First-principles data

At the DFT-HSE06 level, CaZnSnS4 (Fdd2) shows a computed minimum direct band gap of 3.28 eV and a computed band gap in the presence of spin-orbit coupling of 3.23 eV.
At the r2SCAN+rVV10 level, Pd5GeSb (#185) shows a formation energy from the elements of -0.45 eV atom⁻¹.
According to r2SCAN+rVV10, Sb8Se3S9 (#2) has a bulk modulus B0 of 29 GPa.
At the r2SCAN+rVV10 level, K2MgSnS4 (#5) (no spin) shows a ρ_calc of 2.67 g cm⁻³ and a cohesion energy of 3.67 eV atom⁻¹.